First-principles data

the aqueous cleavage of the Si-Cl bond of SiH2(SiH3)-Cl (a cluster model of silicon after a halogen's etch) by acid hydrolysis with H3O⁺, 3 further explicit waters, etchant at 1 mol/L, associative path | PBE0-D3(BJ)/SMD//B3LYP-D4 (remark: this method missed its lab check; the change with temperature is unreliable; probably too high, as the hydronium must stay beside the bond) | log10(k_Eyring/s⁻¹) per bond at 80 °C with 1 mol/L etchant 1.6 | log10(k_Eyring/s⁻¹) per bond at 160 °C with 1 mol/L etchant 1.9
neutral Si–N hydrolysis of Si(NH2)F2-NH2 (Si3N4 cluster model) in water, in neat water with 3 additional explicit waters, associative route | r2SCAN-D4/SMD//B3LYP-D4 (remark: this method missed its lab check; the change with temperature is unreliable; ωB97M-V's Si-N barriers are far below those from measured etch rates) | log10(k_Eyring/s⁻¹) per bond at 80 °C in pure water 7.5 | log10(k_Eyring/s⁻¹) per bond at 160 °C in pure water 6.8
the aqueous cleavage of the Si-Si bond of SiH3-SiH3 (a cluster model of silicon) by H3PO4, 3 further explicit waters, etchant at 1 mol/L, direct path with no adduct | PBE0-D3(BJ)/SMD//B3LYP-D4 (remark: this method missed its lab check; the change with temperature is unreliable) | log10(k_Eyring/s⁻¹) per bond at 80 °C with 1 mol/L etchant -7.8 | log10(k_Eyring/s⁻¹) per bond at 160 °C with 1 mol/L etchant -5.6
the aqueous cleavage of the Ga-O bond of Ga(OH)2(H2O)-OSn(OH)3 (a cluster model of an oxide of In, Ga, Zn or Sn, such as IGZO or ITO) by F⁻, 3 further explicit waters, etchant at 1 mol/L, a path on which the metal first binds the new group | LC-ωPBE-D3(BJ)/SMD//B3LYP-D4 (remark: this method missed its lab check; the change with temperature is unreliable; the metal has fewer neighbors than in many solids, so may react far more easily than its film; the metal may hold too few waters; ωB97M-V's barriers on metals are below measured ones; forms with a further bridge, which can be much lower, were left out) | log10(k_Eyring/s⁻¹) per bond at 80 °C with 1 mol/L etchant 9.8
wet-etch step in which HF in water breaks the Ga-N bond of the GaN cluster model Ga(OH)2(H2O)-NH2, with 3 extra explicit water molecules and 1 M etchant, route where the new group first attaches to the metal | LC-ωPBE-D3(BJ)/SMD//B3LYP-D4 (remark: this method missed its lab check; the change with temperature is unreliable; the metal has fewer neighbors than in many solids, so may react far more easily than its film; the metal may hold too few waters; ωB97M-V's barriers on metals are below measured ones) | log10(k_Eyring/s⁻¹) per bond at 80 °C with 1 mol/L etchant 5.6
the aqueous cleavage of the Ti-O bond of Ti(OH)3-OSi(OH)3 (a cluster model of a silicate of Ti) by water, 3 further explicit waters, in pure water, hydrolysis | LC-ωPBE-D3(BJ)/SMD//B3LYP-D4 (remark: this method missed its lab check; the change with temperature is unreliable; the metal has fewer neighbors than in many solids, so may react far more easily than its film; the metal may hold too few waters; ωB97M-V's barriers on metals are below measured ones; forms with a further bridge, which can be much lower, were left out) | log10(k_Eyring/s⁻¹) per bond at 80 °C in pure water 6.5 | log10(k_Eyring/s⁻¹) per bond at 160 °C in pure water 5.9
rupture of the Ge–H bond in Ge(GeH3)2F-H (a cluster representing germanium) on reaction with OH⁻ in aqueous medium, 3 extra explicit H2O, [etchant] = 1 M, associative pathway | LC-ωPBE-D3(BJ)/SMD//B3LYP-D4 (remark: this method missed its lab check; the change with temperature is unreliable; rough, as its top isn't a saddle; ωB97M-V's barriers for Ge and SiGe are far above those from measured etch rates) | log10(k_Eyring/s⁻¹) per bond at 80 °C with 1 mol/L etchant -4.0
Si-O bond breaking by HF2⁻(aq) in SiO2 modeled as a SiF3-OSiH3 cluster, 3 extra explicit H2O, [etchant] = 1 M, associative pathway | ωB97M-V/C-PCM//B3LYP-D4 (remark: this method missed its lab check; the change with temperature is unreliable; rough, as its top isn't a saddle) | log10(k_Eyring/s⁻¹) per bond at 80 °C with 1 mol/L etchant 7.4
Si-Ge bond breaking by OH⁻(aq) in SiGe modeled as a SiHF2-GeH3 cluster, 3 extra explicit H2O, [etchant] = 1 M, associative pathway | r2SCAN-D4/SMD//B3LYP-D4 (remark: this method missed its lab check; the change with temperature is unreliable; rough, as its top isn't a saddle; ωB97M-V's barriers for Ge and SiGe are far above those from measured etch rates) | log10(k_Eyring/s⁻¹) per bond at 80 °C with 1 mol/L etchant 6.0
the aqueous cleavage of the Nb-O bond of NbO(OH)2-ONbO(OH)2 (a cluster model of Nb2O5) by HF with H3O⁺, 3 further explicit waters, etchant at 1 mol/L, its parts already together, a path on which the metal first binds the new group | r2SCAN-D4/SMD//B3LYP-D4 (remark: this method missed its lab check; the change with temperature is unreliable; the metal has fewer neighbors than in many solids, so may react far more easily than its film; the metal may hold too few waters; ωB97M-V's barriers on metals are below measured ones; forms with a further bridge, which can be much lower, were left out) | per-bond log10 TST rate (rate in s⁻¹) for 1 M preassociated etchant at T = 80 °C 8.5
aqueous cleavage of the Si-Si bond of SiH2-SiH2 in the ring SiH2(SiH2)5 (a cluster model of amorphous silicon) by water, in neat water with 3 additional explicit waters, associative route | r2SCAN-D4/SMD//B3LYP-D4 (remark: this method missed its lab check; the change with temperature is unreliable) | log10(k_Eyring/s⁻¹) per bond at 80 °C in pure water -6.3 | log10(k_Eyring/s⁻¹) per bond at 160 °C in pure water -4.3
Si-O scission by HO2⁻(aq) (no O-O scission in the anion, SiO2 modeled as the cluster Si(OSiH3)F2-OSiH3), 3 extra explicit H2O, [etchant] = 1 M, associative pathway | LC-ωPBE-D3(BJ)/SMD//B3LYP-D4 (remark: this method missed its lab check; the change with temperature is unreliable) | log10(k_Eyring/s⁻¹) per bond at 80 °C with 1 mol/L etchant 2.8